DFT results

compound; space group; case; method; remark; ΔE_sub [eV]
AlGaPSb; I2_12_12_1, No. 24; Sn atom occupying a Ga lattice site, 1 in 8; DFT-PBE; doubtful; 1.01
Sn5Li2; P4/mbm, No. 127; Au atom occupying a Li lattice site, 1 in 8; LAK; doubtful: it includes the strain energy of another functional's geometry; 1.06
cubic aluminum phosphide; -; Mg atom occupying an Al lattice site, 1 in 16; RPBE; -; 1.28
ordered Si0.5Ge0.5; Amm2, No. 38; Ga atom occupying a Si lattice site (next to 4 Ge), under -1.2% of biaxial strain in the (100) plane ({110} on the underlying cubic axes), 1 in 16; PET-OMat-S (machine-learned potential); -; 0.22
SiC; Imm2; Ga substituting for Si (site 2 of 3), 1 in 15; DFT (LDA); doubtful: it includes the strain energy of another functional's geometry; 1.01
zirconium disilicide; C2/c, No. 15; Hf atom occupying a Zr lattice site, 1 in 10; DFT-r2SCAN; doubtful: it includes the strain energy of another functional's geometry; 0.30
scandium aluminate; R3, No. 146; Mn atom occupying a Sc lattice site (site 2 of 2), 1 in 8; DFT-PBEsol; -; 5.07
GaScGeSiO7; P1, No. 1; B atom occupying a Ge lattice site, 1 in 4; r2SCAN+rVV10; -; 0.49
Sc2InN3; Immm; Ge substituting for N (site 1 of 2), 1 in 15; DFT-PBE; -; 5.39
WN; P63/mmc; Nb substituting for W (site 2 of 2), 1 in 16; DFT-PBE; -; -2.11
MgZnO2; Ama2; Al substituting for Zn (site 1 of 2), 1 in 8; PET-OMAD-S (machine-learned potential); -; -2.56
Sn3CuO4; P4mm; Ga substituting for Cu, 1 in 4; rVV10; -; -1.43
Ni2CoSi6; P-3m1, No. 164; Zn atom occupying a Ni lattice site, 1 in 8; DFT-PBEsol; -; 3.18
Tl3SbS3; R3m, No. 160; Te atom occupying a S lattice site, 1 in 12; DFT-PBE; doubtful: it includes the strain energy of another functional's geometry; 0.40
ZrSnSe4; P2/m; In substituting for Sn, 1 in 4; PBE+D3(BJ); -; 0.22
NdLaH6; R-3m, No. 166; Ba atom occupying a Nd lattice site, 1 in 4; MACE-MPA-0 (machine-learned potential); -; 1.01
Ta2F; Fmmm, No. 69; S atom occupying a F lattice site, 1 in 12; SevenNet-0 (machine-learned potential); doubtful: it relaxed to a cell whose proportions differ from the given one's by over 8%; 2.50
Hf3Ge2; P4/mbm, No. 127; Nb atom occupying a Hf lattice site (4-fold site), 1 in 18; DFT-PBEsol; doubtful: it includes the strain energy of another functional's geometry; 0.18
HfZrS4; P-3m1; I substituting for S (next to 3 Zr), 1 in 16; rev-vdW-DF2; -; 0.64
In3Al2As4Sb; Cm; Si substituting for Al (next to 4 As), 1 in 6; SevenNet-0 (machine-learned potential); -; 1.14
AlGaIr4Be2; R-3m, No. 166; Ge atom occupying an Al lattice site, 1 in 4; DFT (LDA); doubtful: it includes the strain energy of another functional's geometry; 1.04
nevskite (bismuth monoselenide); -; Pb atom occupying a Bi lattice site (site 1 of 3), 1 in 18; rev-vdW-DF2; -; 0.41
PaSO; F-43m, No. 216; N atom occupying a S lattice site, 1 in 8; r2SCAN+SOC; -; -3.19
Pt2S3Te; P3m1; N substituting for S (site 2 of 3), 1 in 12; PET-OMat-S (machine-learned potential); doubtful: it includes the strain energy of another functional's geometry; 3.33
Hf2CO; R-3m, No. 166; Ti atom occupying a Hf lattice site, 1 in 14; PET-OMAD-S (machine-learned potential); -; 0.02
Zn2HgS2Se; P3m1, No. 156; Te atom occupying a Se lattice site (next to 4 Hg), 1 in 6; DFT-PBE; -; 0.41
AuPd; R-3m, No. 166; In atom occupying a Pd lattice site, 1 in 16; MACE-MPA-0 (machine-learned potential); -; -1.33
zirconium germanate; P4/nbm, No. 125; In atom occupying a Ge lattice site, 1 in 4; r2SCAN+D3(BJ)-ATM; -; 2.64
bct indium; -; substitutional Al impurity, 1 in 27; DFT (LDA); -; 0.42
WCoP; Pnma, No. 62; Zn atom occupying a Co lattice site, 1 in 8; MACE-MPA-0 (machine-learned potential); -; 2.24
SrBaF2Cl2; Imma, No. 74; I atom occupying a Cl lattice site (9-fold site), 1 in 8; PBE+D3; doubtful: it includes the strain energy of another functional's geometry; 1.41
TiNbRu4Al2; R-3m; Sn substituting for Nb, 1 in 4; PET-OMAD-S (machine-learned potential); -; 0.88